Calculated properties

Formula & Space group & System & Method & Surface energy σ [J m⁻²] \\
\hline
AlB2-type scandium diboride & - & (10-12) facet & r²SCAN & 3.07 \\
MgAlSbTe & Pna21 & (110) facet & r²SCAN & 0.35 \\